{"formula": "Ge3TeF6", "sg": "P1", "xc": "the Bethe-Salpeter equation (on r²SCAN's bands)", "BSE-calculated electron–hole binding energy of the lowest-lying spin-singlet exciton [eV]": 0.618, "singlet–triplet exchange splitting of the lowest exciton [meV]": 326.3}
{"formula": "AuYO2", "sg": "R-3m", "xc": "the Bethe-Salpeter equation (on r²SCAN's bands)", "BSE-calculated electron–hole binding energy of the lowest-lying spin-singlet exciton [eV]": 0.242, "first bright exciton energy above S1 [meV]": 0.000}
{"formula": "KCs3HBr5", "sg": "P63/m", "xc": "the Bethe-Salpeter equation (on r²SCAN's bands)", "BSE-calculated electron–hole binding energy of the lowest-lying spin-singlet exciton [eV]": 0.949, "first bright exciton energy above S1 [meV]": 2, "offset above S1 of the lowest singlet exciton that is not optically dark [meV]": 2, "total oscillator strength density of the lowest-lying bright exciton [per nm³]": 3.96, "f_osc (first bright exciton, optimal polarization) [per nm³]": 11.9, "singlet–triplet exchange splitting of the lowest exciton [meV]": 925.6}
{"formula": "GeWO4", "sg": "C2/c", "xc": "the Bethe-Salpeter equation (on r²SCAN's bands)", "BSE-calculated electron–hole binding energy of the lowest-lying spin-singlet exciton [eV]": 0.533, "first bright exciton energy above S1 [meV]": 0.000, "total oscillator strength density of the lowest-lying bright exciton [per nm³]": 2.28, "f_osc (first bright exciton, optimal polarization) [per nm³]": 6.8, "singlet–triplet exchange splitting of the lowest exciton [meV]": 120.5}
{"formula": "Li3InBr6", "sg": "C2/m", "xc": "the Bethe-Salpeter equation (on r²SCAN's bands)", "BSE-calculated electron–hole binding energy of the lowest-lying spin-singlet exciton [eV]": 0.968, "first bright exciton energy above S1 [meV]": 80, "offset above S1 of the lowest singlet exciton that is not optically dark [meV]": 80, "total oscillator strength density of the lowest-lying bright exciton [per nm³]": 0.29, "f_osc (first bright exciton, optimal polarization) [per nm³]": 0.9, "singlet–triplet exchange splitting of the lowest exciton [meV]": 235.4}
{"formula": "Ba3GeSeS4", "sg": "R3m", "xc": "the Bethe-Salpeter equation (on r²SCAN's bands)", "BSE-calculated electron–hole binding energy of the lowest-lying spin-singlet exciton [eV]": 0.314, "singlet–triplet exchange splitting of the lowest exciton [meV]": 140.6}
{"formula": "NH4BiI4", "sg": "C2", "xc": "the Bethe-Salpeter equation (on r²SCAN's bands)", "BSE-calculated electron–hole binding energy of the lowest-lying spin-singlet exciton [eV]": 0.329}
{"formula": "cubic double perovskite BiNaCs2F6", "xc": "the Bethe-Salpeter equation (on r²SCAN's bands)", "BSE-calculated electron–hole binding energy of the lowest-lying spin-singlet exciton [eV]": 2.136, "first bright exciton energy above S1 [meV]": 0.000, "offset above S1 of the lowest singlet exciton that is not optically dark [meV]": 0.000, "total oscillator strength density of the lowest-lying bright exciton [per nm³]": 3.93, "f_osc (first bright exciton, optimal polarization) [per nm³]": 3.9, "singlet–triplet exchange splitting of the lowest exciton [meV]": 1095.2}
{"formula": "VSr2N3", "sg": "C2/c", "xc": "the Bethe-Salpeter equation (on r²SCAN's bands)", "BSE-calculated electron–hole binding energy of the lowest-lying spin-singlet exciton [eV]": 0.307, "first bright exciton energy above S1 [meV]": 16, "offset above S1 of the lowest singlet exciton that is not optically dark [meV]": 16, "total oscillator strength density of the lowest-lying bright exciton [per nm³]": 1.19, "f_osc (first bright exciton, optimal polarization) [per nm³]": 3.6}
{"formula": "NaInSi2O6", "sg": "C2/c", "case": "gap: G0W0", "xc": "the Bethe-Salpeter equation (on r²SCAN's bands)", "BSE-calculated electron–hole binding energy of the lowest-lying spin-singlet exciton [eV]": 0.660, "first bright exciton energy above S1 [meV]": 0.000, "offset above S1 of the lowest singlet exciton that is not optically dark [meV]": 0.000, "total oscillator strength density of the lowest-lying bright exciton [per nm³]": 0.49, "f_osc (first bright exciton, optimal polarization) [per nm³]": 1.5, "singlet–triplet exchange splitting of the lowest exciton [meV]": 168.4}
{"formula": "InCsSBr2", "sg": "Cmce", "xc": "the Bethe-Salpeter equation (on r²SCAN's bands)", "BSE-calculated electron–hole binding energy of the lowest-lying spin-singlet exciton [eV]": 0.871, "first bright exciton energy above S1 [meV]": 112, "offset above S1 of the lowest singlet exciton that is not optically dark [meV]": 112, "total oscillator strength density of the lowest-lying bright exciton [per nm³]": 0.52, "f_osc (first bright exciton, optimal polarization) [per nm³]": 1.6, "singlet–triplet exchange splitting of the lowest exciton [meV]": 325.4}
{"formula": "LiKBr2", "sg": "R-3m", "xc": "the Bethe-Salpeter equation (on r²SCAN's bands)", "BSE-calculated electron–hole binding energy of the lowest-lying spin-singlet exciton [eV]": 0.708, "first bright exciton energy above S1 [meV]": 0.000, "offset above S1 of the lowest singlet exciton that is not optically dark [meV]": 0.000, "total oscillator strength density of the lowest-lying bright exciton [per nm³]": 5.79, "f_osc (first bright exciton, optimal polarization) [per nm³]": 8.7, "singlet–triplet exchange splitting of the lowest exciton [meV]": 134.6}
{"formula": "Na3HS", "sg": "Pm-3m", "xc": "the Bethe-Salpeter equation (on r²SCAN's bands)", "BSE-calculated electron–hole binding energy of the lowest-lying spin-singlet exciton [eV]": 0.695, "first bright exciton energy above S1 [meV]": 0.000, "total oscillator strength density of the lowest-lying bright exciton [per nm³]": 15.61, "f_osc (first bright exciton, optimal polarization) [per nm³]": 15.6, "singlet–triplet exchange splitting of the lowest exciton [meV]": 250.3}
{"formula": "Mg4NF5", "sg": "Cmmm", "xc": "the Bethe-Salpeter equation (on r²SCAN's bands)", "BSE-calculated electron–hole binding energy of the lowest-lying spin-singlet exciton [eV]": 0.940, "first bright exciton energy above S1 [meV]": 0.000, "total oscillator strength density of the lowest-lying bright exciton [per nm³]": 0.74, "f_osc (first bright exciton, optimal polarization) [per nm³]": 2.2, "singlet–triplet exchange splitting of the lowest exciton [meV]": 182.4}
{"formula": "AuRb3Cl2", "sg": "P63/mcm", "xc": "the Bethe-Salpeter equation (on r²SCAN's bands)", "BSE-calculated electron–hole binding energy of the lowest-lying spin-singlet exciton [eV]": 1.160, "first bright exciton energy above S1 [meV]": 0.000, "total oscillator strength density of the lowest-lying bright exciton [per nm³]": 2.01, "f_osc (first bright exciton, optimal polarization) [per nm³]": 6.0, "singlet–triplet exchange splitting of the lowest exciton [meV]": 698.9}
{"formula": "ferroelectric monobasic potassium phosphate", "case": "gap: G0W0", "xc": "the Bethe-Salpeter equation (on r²SCAN's bands)", "BSE-calculated electron–hole binding energy of the lowest-lying spin-singlet exciton [eV]": 1.332, "first bright exciton energy above S1 [meV]": 277, "offset above S1 of the lowest singlet exciton that is not optically dark [meV]": 0.000, "total oscillator strength density of the lowest-lying bright exciton [per nm³]": 0.12, "f_osc (first bright exciton, optimal polarization) [per nm³]": 0.4, "singlet–triplet exchange splitting of the lowest exciton [meV]": 233.0}